r2SCAN gives cubic Ge3N4 (germanium nitride) in I-43d a mean linear thermal expansion at 300 K in the full quasi-harmonic approximation by r2SCAN of 2.7 10⁻⁶/K and a share of the positive part of the expansion at 300 K that modes with a negative Grüneisen parameter cancel, by r2SCAN of 2 %.
r2SCAN+rVV10 predicts that zincblende Sn0.5Si0.5 has an energy of formation of 0.15 eV per atom.